First-principles data

non-crystalline Ga-Zn oxide of metal composition Ga:Zn = 1:2, O atom (bonded to 4 Zn; 3.88 Å from the defect) at interstitial H (charge +1; as a hydroxyl; nearest metals Ga at 2.4 Å, Zn at 2.5 Å, Zn at 2.5 Å, Zn at 2.6 Å and Zn at 2.8 Å)
functional: HSE06 on r²SCAN geometries
remark: such values missed their lab check; a learned potential made the glass; includes a lasting rearrangement of the glass
¹⁷O quadrupole coupling constant (C_Q): -1.97 MHz

monoclinic HfO2, Cu dopant on a Hf site (Cu_Hf)
functional: DD-RSH-CAM
remark: less sure for a partly filled d or f shell; the carriers may be the host's own; a charge may not be stable; this method missed its lab check
(3+/+) transition level above the valence band: 0.74 eV
(3+/+) transition level below the conduction band: 6.04 eV

reaction NH* + O* → OH* + N* on Ni/Si-terminated NiSi(010) (axes b < a < c)
functional: RPBE//rev-vdW-DF2
reaction barrier referenced to the separately adsorbed reactants: 1.65 eV

pseudomorphic niobium on silver (110), 2-ML overlayer
functional: r²SCAN+rVV10
work function: 3.78 eV
d_min between first-ML atoms and substrate Ag: 2.95 Å
net atomic charge from Bader analysis, per first-layer atom: 0.43 e
absolute value of the Hirshfeld-projected spin moment per atom, top layer: 0.40 μB
surface-layer d-band centre with respect to the Fermi level: 0.67 eV

otherwise hydrogen-terminated 4H-SiC(000-1) surface with steps one bilayer high, reaction C2H5* → H* + C2H4(g) (β-hydride elimination; the group's β H atom goes to the Si atom that bore the alkyl) at two neighbouring atoms of a step's edge (Si-C2H5 and Si-H), surface supercell of 2.62 nm²
functional: ωB97M-V//r²SCAN+rVV10 with a CCSD(T) cluster correction
remark: not checked against measurements
energy barrier: 3.62 eV
reverse barrier from the adsorbed products: 2.63 eV

AlN(10-10) surface with every topmost Al capped by one NH2 and every topmost N by one H, N atom (in C9H24HfN3; bonded to 2 C and Hf; one of 3 alike) of the adsorbed product of the step N-H* + Hf(NEtMe)4 → N-Hf(NEtMe)3* + HNEtMe, surface coverage 1.08 nm⁻²
functional: PBEsol ΔSCF on r²SCAN+rVV10 geometries
remark: its lab check passed, but had no case like this; the product may have lower forms
nitrogen 1s ionisation energy referred to the adsorbate-free surface's vacuum level after calibration against a single measured line: 401.35 eV
N 1s core-level shift with respect to the substrate line: 0.41 eV

tetragonal BaTiO3, Ru dopant on a Ba site (Ru_Ba), growth conditions chosen to minimise the dopant's formation energy, chemical potentials of 0 eV (Ru) and -5.08 eV (Ba) referenced to the elements
functional: r²SCAN with HSE06 band edges
remark: the perfect host is probably unstable at 0 K; an unsure finite-size correction; not checked against measurements
E_f(q = +6, E_F = E_VBM): -4.54 eV

amorphous SiO2 surface bearing 1.4 free OH groups per square nanometer, etch step (*O)3Si(OH) + HF(g) → (*O)3SiF + H2O(g) (HF replacing OH), scission of the 1.62 Å bond at the Si with starting Si-O bonds of 1.62, 1.64, 1.64 and 1.66 Å, in-plane cell area 1.45 nm²
functional: HSE06-D3(BJ)//r²SCAN+rVV10
remark: r2SCAN+rVV10 missed its lab check on barriers; one patch of a glass that a learned potential made; one site of one small amorphous model; other bonds change too; the surface is metastable, as it has a lower form
activation energy E_a with respect to the adsorbed reactant state: 1.07 eV
transition-state energy relative to the separated reactants: 0.70 eV
reverse barrier from the adsorbed products: 1.38 eV

bare NiAl(110), O atom (bonded to 2 Al and Ni of the surface; one of 2 alike) of reacted O2 (split into 2 × O (on Al and Ni)), coverage 1.08 per nm²
functional: r²SCAN+rVV10
remark: other products may be lower
r(O_ads–Al_surf): 1.80 Å
r(O_ads–Ni_surf): 1.96 Å
height h above the top non-H atom of the adsorbate-free slab: 1.0 Å

amorphous multicomponent oxide with In, Ga and Zn cations in a mole ratio of 1:1:2, Zn atom (bonded to 4 O; 2.85 Å from the defect) at an O vacancy (charge 0; the missing O was bonded to 1 In and 2 Zn; nearest metals In at 1.8 Å, Zn at 1.8 Å, Zn at 2.2 Å, Zn at 2.8 Å and In at 3.4 Å)
functional: r2SCAN meta-GGA
remark: not checked against measurements; a learned potential made the glass; with the core hole its sign may differ
initial-state chemical shift of the Zn 1s binding energy from its mean in the defect-free film: 0.05 eV
initial-state Zn 1s core-level binding energy shift relative to the same atom in the defect-free structure: 0.18 eV

H-terminated Si(111) (one H per surface Si) after addition of 2.6 HF per nm², recoil ejection of H from the surface, primary knock-on atom H, 1.44 Å deeper than the outermost atom, 1 H–Si bond to the slab, directed along the normal toward vacuum, 1.15 nm² cell, 0 K
functional: r2SCAN meta-GGA
remark: Bader's method divides the host's own bonds unreliably
average Bader charge on the bonded Si neighbours prior to recoil: 1.31 e

N3≡Ga• dangling bond near the Al2O3/Al0.25Ga0.75N(0001) interface, 0.9 Å into the Al0.25Ga0.75N from interface 1, the Ga face, (0001), of Al0.25Ga0.75N against Al2O3, total charge 0, reaction: Ga• + H2 → Ga-H + H
functional: HISS
remark: one path at one site in one model; not checked against measurements
energy of the reaction-path starting point relative to the neutral dangling bond and H2 at infinite separation: 0.86 eV
transition-state energy relative to the isolated neutral dangling bond and gas-phase H2: 1.54 eV
reaction energy ΔE_r with non-interacting reactants and non-interacting products: 1.17 eV

RuAl (CsCl prototype), Σ3 (112)[1-10] symmetric tilt grain boundary, Ta on Al site, solute coverage of one atom per 0.87 nm²
functional: DFT (PBEsol)
remark: not checked against measurements
segregation energy at the most stable site, relative to a substitutional site in bulk RuAl (negative = favorable segregation): -0.20 eV

InGaZnO4 (P2/m), F on O's site, Ga and Zn ordered in rows, charge +1, on the O site with 1 Zn at 1.98 Å and 3 In at 2.15 to 2.17 Å, atom: In with 5 O at 2.12 to 2.21 Å and 1 F at 2.31 Å, 2.3 Å from the defect
functional: r²SCAN ΔSCF
remark: such values missed their lab check, which had only other elements
In 3d core-level shift relative to the same site in the perfect crystal: 0.63 eV
In 3d binding energy minus its site-averaged value in the defect-free lattice: 0.61 eV
In 3d initial-state CLS vs. the equivalent site in defect-free bulk: 0.61 eV
final-state contribution to the In 3d core-level shift relative to the same site in the perfect crystal: 0.02 eV

Mo (Im-3m), free-standing 0.47 nm diameter [111] nanowire, 3 atoms per repeat
functional: PBEsol on rescaled r²SCAN geometries
remark: not checked against measurements; the relaxation wasn't fully converged
formation energy per atom relative to the parent bulk crystal at 0 K: 2.782 eV per atom
surface excess energy based on nominal area at 0 K: 3.38 J m-2

amorphous multicomponent oxide with In, Ga and Zn cations in a mole ratio of 5:1:3, Zn atom (with a share of the trapped electrons; neighbours O at 1.95, 2.10 and 2.28 Å; nearest metal In at 2.68 Å; 2.45 Å from the defect) at interstitial H (charge -1; as a hydroxyl; nearest metals Zn at 2.4 Å, Zn at 2.4 Å, In at 2.7 Å, In at 2.7 Å and Ga at 2.7 Å)
functional: r2SCAN meta-GGA
remark: not checked against measurements; a learned potential made the glass; it may ionize in a larger cell; metals trap two of the electrons, and in HSE06 such forms are almost never as stable as charge +1; without the cell's charged background, about 0.2 eV higher per unit of positive charge; with the core hole its sign may differ
initial-state chemical shift of the Zn 1s binding energy from its mean in the defect-free film: 0.89 eV
initial-state Zn 1s core-level binding energy shift relative to the same atom in the defect-free structure: 0.79 eV

the gas-phase dissociative ionization e⁻ + SnMe3(O2CH) → SnMe3 + O2CH⁺ (rearranged) + 2 e⁻
functional: B2GP-PLYP-D3(BJ)//ωB97X-D3(BJ)
remark: not checked against measurements
0 K thermochemical threshold energy: 11.79 eV

Cu (Fm-3m), adsorbed atomic N on the (111) surface, unreconstructed, with the B step (close-packed, with a triangular microfacet), on the vicinal (332) surface with terraces 11.7 Å wide, one N per 7.6 Å of step, with N in the terrace's middle, in an hcp hollow, bonded to 3 Cu of the terrace
functional: DFT (PBEsol)
vertical distance above the unrelaxed terrace plane: 1.02 Å
shortest N-Cu interatomic distance: 1.82 Å

t-ZrO2, interstitial Cr (Cr_i), best-case growth conditions for incorporation, μ_Cr = 0 eV with the elemental standard state as zero
functional: r²SCAN with HSE06 band edges
remark: a lower state may be missing; not checked against measurements
E_f(q = +3, E_F = E_VBM): -8.23 eV
E_f(q = +2, E_F = E_VBM): -4.51 eV
E_f(q = +1, E_F = E_VBM): -0.54 eV
E_f(q = 0, E_F = E_VBM): 4.24 eV
formation energy ΔE_f with the Fermi level at the center of the bandgap: 0.33 eV

amorphous multicomponent oxide with In, Ga and Zn cations in a mole ratio of 4:2:3, Ga atom (neighbours O at 1.81, 1.83, 1.84 and 1.87 Å; nearest metal Zn at 3.08 Å), pristine structure from quench run 3
functional: r²SCAN ΔSCF
remark: not checked against measurements; a learned potential made the glass
XPS chemical shift ΔE_b of the Ga 2p level relative to its mean in the defect-free film: -0.20 eV

a-Al2O3 (7.2 OH/nm²), reaction C3H9Si* + H2 → C3H10Si + H* at a full inhibitor layer of (dimethylamino)trimethylsilane (bound by SiMe3(NMe2) + H* → SiC3H9* + C2H7N; 2.7 per nm²), supercell area of 1.11 nm²
functional: r²SCAN+rVV10
remark: one patch of a glass that a learned potential made; the slab has a lower form
product-state length of the newly formed H–O bond: 0.95 Å

neutral Rb atom interacting with a neutral La atom in vacuum, lowest state found, referenced to the free atoms
functional: scalar-relativistic PBE0
remark: not checked against measurements
potential energy of interaction with the atoms 0.8 Å apart: 605.0 eV
potential energy of interaction with the atoms 0.9 Å apart: 390.3 eV
potential energy of interaction with the atoms 1 Å apart: 263.1 eV
potential energy of interaction with the atoms 1.1 Å apart: 182.0 eV
potential energy of interaction with the atoms 1.2 Å apart: 127.3 eV
potential energy of interaction with the atoms 1.3 Å apart: 89.60 eV

hydrogen at an interstitial site near the junction of orthorhombic-phase Hf0.5Zr0.5O2(100) and amorphous SiO2, 4.1 Å into the orthorhombic Hf0.5Zr0.5O2 from interface 2, bonded to 1 O at charge +1, bonded to 1 Hf + 2 Zr at charge -1
functional: HSE06 hybrid DFT
remark: one site in one model; the H stays a proton, with its electrons on the stack's own atoms; its depth differs with its charge; this method missed its lab check
effective Hubbard correlation energy U of the defect at charge 0: -3.24 eV

hydrolysis of the Si–Sn bond in the SiGeSn cluster model Si(OH)3-SnH3 by H2O in aqueous solution, microsolvated by 3 additional waters, in pure water, associative channel
functional: ωB97M-V/SMD//B3LYP-D4
remark: this method missed its lab check
gas-phase electronic term ΔE‡_gas of the Gibbs energy of activation at 25 °C: 72.0 kJ mol⁻¹
continuum solvation term of the activation Gibbs energy ΔG‡ at 25 °C: -51.2 kJ mol⁻¹
ΔZPE term of the free-energy barrier ΔG‡ at 25 °C: -0.3 kJ mol⁻¹
ΔH_therm contribution to ΔG‡(25 °C): 2.1 kJ mol⁻¹
−TΔS‡ at 25 °C: 36.4 kJ mol⁻¹

the aqueous oxidation of the Si-As bond of Si(OH)3-AsH2 (a cluster model of arsenic-doped silicon) by H2O2, 3 further explicit waters, etchant at 1 mol/L, multistep oxidation
functional: ωB97M-V/SMD//B3LYP-D4
remark: this method missed its lab check
complexation free energy at 25 °C (reactant complex minus separated reactants): 17.8 kJ mol⁻¹
G(first intermediate, adduct) − G(separated reactants) at 25 °C: 74.2 kJ mol⁻¹
G_rel of intermediate 2 (adduct, 25 °C, reference: reactants at infinite separation): 57.5 kJ mol⁻¹
Gibbs energy of the third transition state relative to the separated reactants (As-O forms, Si-As breaks, O-O breaks and H transfer, 25 °C): 96.6 kJ/mol
Gibbs free energy of the product complex relative to the separated reactants at 25 °C: -385.0 kJ mol⁻¹

an O vacancy near the interface of amorphous Al2O3 on amorphous InGaZn4O7, 6.7 Å into the amorphous InGaZn4O7 from interface 2, total charge +1, reaction: H in the O vacancy → the vacancy + H on a nearby anion
functional: r²SCAN + harmonic transition-state theory
remark: one path at one site in one model; only H's modes are counted; no tunnelling; not checked against measurements
ratio of forward rate constants for H and D, k_f(H)/k_f(D), at 125 °C: 1.8
ratio of forward rate constants for H and D, k_f(H)/k_f(D), at 400 °C: 1.6

gas-phase reaction GeH2(PMe3) → GeH2 + PMe3
functional: a collision-limit estimate on ωB97M-V//PBE0-D3(BJ)
remark: not checked against measurements
maximum possible log10 k∞ at 200 °C, k∞ in s⁻¹: 2.2
maximum possible log10 k∞ at 300 °C, k∞ in s⁻¹: 4.8
maximum possible log10 k∞ at 400 °C, k∞ in s⁻¹: 6.6

*Mo(HCl)NCl2 → *MoNCl2 + *HCl on β-Mo2N(001) (Mo/N-terminated)
functional: RPBE//rev-vdW-DF2
remark: this method puts whole depositions too far uphill; a bond is so stretched that an adsorbate may be little more than its pieces
surface reaction energy ΔE, each adsorbate in its own cell: -0.12 eV

Si2N2O/Si(001), Si dangling bond (backed by three Si, a centre of the Pb family) near the interface, 0.8 Å into the Si from interface 1, total charge 0, reaction: Si• + H2 → Si-H + H
functional: HSE06 + transition-state theory with a kT/h prefactor
remark: one path at one site in one model; the released atom ends up bonded, not free; an end point may not be fully relaxed; this method missed its lab check
log10 of the ZPE-corrected forward rate constant in s⁻¹ at 125 °C: 2.6
log10 of the ZPE-corrected forward rate constant in s⁻¹ at 400 °C: 7.0

clean anatase TiO2(101) surface, surface Ti atom (bonded to 4 O, and to 2 F of the adsorbate; 0.6 Å below the adsorbate-free surface's top heavy atom) beside reacted F2 (split into 2 × F (on Ti)), surface coverage 0.86 nm⁻²
functional: r²SCAN ΔSCF on r²SCAN+rVV10 geometries
remark: its lab check passed, but had no case like this; other products may be lower; less sure, as electrons probably drifted into a level that the hole pulls down; less sure for a transition metal in a compound
Ti 2p3/2 core-level shift with respect to the substrate line: 0.60 eV
final-state component of the Ti 2p3/2 CLS (referenced to the substrate line): 0.34 eV

non-crystalline Ga2O3, Ga atom (bonded to 5 O at 1.92 to 1.99 Å) (the higher in coupling of 2 such), pristine structure from quench run 2
functional: r²SCAN with semicore states
remark: such values missed their lab check; a learned potential made the glass
⁷¹Ga quadrupolar coupling constant C_Q: -13.7 MHz

the gas-phase dissociative electron attachment e⁻ + GaMe3(CO) → GaMe2(CO) + CH3⁻
functional: PBE0-D3(BJ)//ωB97X-D3(BJ)
remark: not checked against measurements
0 K thermochemical threshold energy: 2.78 eV